TiVCl4 [P2/c] by r2SCAN+U+rVV10 -> largest atomic moment 2.38 μB, magnetisation 0.00 T, lead of parallel spins over the best other order -141 meV per magnetic atom
shandite-type Co3Sn2S2 by r2SCAN meta-GGA -> bulk modulus 113 GPa
Mn3 O4 Zn1 [P6_3mc] by r2SCAN+U -> density 4.71 g/cm³, energy above competing phases 13 meV/atom
Li1 O4 V2 [C2/m] by r2SCAN meta-GGA -> net moment 0.0 μB/atom